HSE run on zincite (ZnO), Rh on the Zn site (RhZn), charge +2, spin 1/2, about Cs symmetry, nucleus: Zn with 4 O at 1.94 to 2.06 Å, 3.42 Å from the atom with the most spin, mean of 2 alike finished: C_Q(⁶⁷Zn) = 21.9 MHz, quadrupole asymmetry parameter = 0.08, spin-up minus spin-down electron count in the atom's Voronoi cell = 0.004 electrons, s-orbital spin population in the atom's PAW sphere = 0.001 electrons, p-projected spin magnetization within the atom's PAW sphere = 0.002 electrons, atomic d spin population ρ_d (PAW sphere) = 0.003 electrons